Simulation summary

Crystal & Space group & Method & Volumetric mass density [g/cm3] & E$_{hull}$ (compound itself excluded from the hull) [meV/atom] \\
\hline
lead nickel vanadate (PbNi$_{2}$V$_{2}$O$_{8}$) & I4$_{1}$cd, tetragonal & r2SCAN+U & 5.83 & -12 \\